Calculated properties

## niobium trialuminide (NbAl3) (space group I4/mmm), D022 structure, under a constant hydrostatic tension of 2 GPa, in tension along [100], other stresses relaxed, stress and strain counted from the hydrostatic state
r²SCAN results
true tensile stress (at 1% tensile strain): 2.16 GPa
true tensile stress (at 2.5% tensile strain): 5.32 GPa
true tensile stress (at 5% tensile strain): 10.3 GPa
true tensile stress (at 7.5% tensile strain): 14.8 GPa
true tensile stress (at 10% tensile strain): 18.7 GPa
true tensile stress (at 12.5% tensile strain): 21.8 GPa